Calculated properties

Formula; System; Method; Shortest bond from adsorbate N to surface Ru [Å]; Shortest bond from adsorbate O to surface Ru [Å]; N-N bond length within the adsorbate [Å]; N-O bond length within the adsorbate [Å]
N2O adsorbed on the Ru(0001) surface precovered with 2.0 × 10^14 CH2CHCHCH2/cm²; periodic surface cell of 1.02 square nanometres; rev-vdW-DF2; 2.00; 2.11; 1.37; 1.38